Compound & Symmetry & Case & Theory & Result \\
\hline
tetragonal NaYBi$_{6}$ & P4/mmm, no. 123 & -1% biaxial strain in the (001) plane & PET-OMAD-S (machine-learned potential) & energy relative to the unstrained cell 0.667 meV/atom; mean in-plane stress, positive in tension -0.367 GPa \\
W4Se5Te3 & P3m1 & -3.6% biaxial strain in the (0001) plane & PET-OMAD-S+D3(BJ) (machine-learned potential) & energy relative to the unstrained cell 38.94 meV/atom; mean in-plane stress, positive in tension -8.832 GPa \\
monoclinic Y$_{2}$ScInN$_{4}$ & P2/m, no. 10 & -2.4% biaxial strain in the (001) plane, other dimensions held & PET-OMat-S (machine-learned potential) & energy relative to the unstrained cell 20.76 meV/atom; mean in-plane stress, positive in tension -10.74 GPa \\
tetragonal silicon disulfide & I$\bar{4}$2d, no. 122 & -1.5% uniaxial strain along [100] & GGA-PBEsol & energy relative to the unstrained cell 0.483 meV/atom; uniaxial stress, positive in tension -0.472 GPa \\